Within r2SCAN, an interstitial C atom close to the interface between SiO2 and 4H-SiC(1-100) (in amorphous SiO2, 1.0 Å from interface 2, coordinated by 1 C and 3 Si in charge state +2 and by 1 C and 2 Si in charge state -2) (remark: one site in one model; a metastable level in HSE06; its depth differs with its charge; the same calculation in HSE06 missed its lab check) is found to have a position of the +2/+1 charge transition level relative to the valence-band maximum of 4H-SiC of 0.01 eV.